Calculations on columbite-type manganese metavanadate with derived from displacements and Berry phases for the dielectric response (r2SCAN+U) yield an average frequency ω$_{avg}$ of the polar lattice vibrations of 250 cm-1.